Calculated properties

Task: estimate the Hartree-Fock result for Sc2O3 (#167) (remark: doubtful: it includes the strain energy of another functional's geometry).
Answer: E − E(Pbca) -27.60 meV/atom

Q: What does hybrid DFT (HSE06) give for monoclinic LaTaO4 (P21/c) (remark: doubtful: it includes the strain energy of another functional's geometry)?
A: The E − E(Pbca) is -19.32 meV/atom.

Task: estimate the hybrid DFT (HSE06) result for AuSi2 (#139) (remark: doubtful: it includes the strain energy of another functional's geometry).
Answer: E − E(Pbca) 442.1 meV/atom